Calculated properties

Crystal  Space group  System  Theory  Remark  Principal HFCC A(⁷³Ge), smallest in magnitude [MHz]  Intermediate-magnitude principal value of the ⁷³Ge hyperfine tensor [MHz]  Principal ⁷³Ge HFCC of greatest magnitude [MHz]
diamond-cubic Ge  Fd-3m  Bi on Ge's site next to S on Ge's site, at the measured lattice, charge 0, spin 1/2, about Cs symmetry, nucleus: Ge with 3 Ge at 2.43 to 2.45 Å and 1 Bi at 2.72 Å, 6.18 Å from the atom with the most spin  HSE  this charge is never the stable one; sensitive to the k-mesh; rough, as it's sensitive to the k-mesh; the isotropic part lacks core polarization  -25.5  -25.6  -28.3
rutile germanium oxide  -  Ge-site Mo (Mo_Ge), charge +1, spin 1/2, about D2h symmetry, nucleus: Ge with 6 O at 1.87 to 1.94 Å, 3.47 Å from the atom with the most spin, mean of 4 alike  HSE  the isotropic part lacks core polarization  -7.83  -7.89  -9.03